- amorphous InGaZnO4 of low density (5.53 g/cm³), O atom (bonded to 2 In and 1 Zn; 2.66 Å from the defect) at interstitial H (charge -1; as H on metal; nearest metals Zn at 1.8 Å, In at 1.9 Å, Ga at 2.6 Å, Zn at 2.7 Å and Ga at 3.4 Å): HSE06 on r2SCAN geometries (remark: such values missed their lab check; a learned potential made the glass; usually not the lowest form at this charge) quadrupole coupling C_Q of ¹⁷O 4.02 MHz
- In-Ga-Zn oxide (amorphous, 1:3:6 metal atomic ratio), O atom (bonded to 1 In and 3 Zn at 1.90 to 2.18 Å), defect-free, melt-quenched sample 3: r2SCAN (remark: such values missed their lab check; a learned potential made the glass) quadrupole coupling C_Q of ¹⁷O 3.05 MHz, field-gradient asymmetry η 0.21
- In-Ga-Zn oxide (amorphous, 5:1:6 metal atomic ratio), O atom (bonded to 4 In; 2.68 Å from the defect) at an O vacancy (charge 0; the missing O was bonded to 3 In and 1 Zn; nearest metals In at 1.5 Å, Zn at 1.8 Å, In at 2.3 Å, In at 2.9 Å and Zn at 3.3 Å): HSE06 on r2SCAN geometries (remark: such values missed their lab check; a learned potential made the glass) quadrupole coupling C_Q of ¹⁷O 2.47 MHz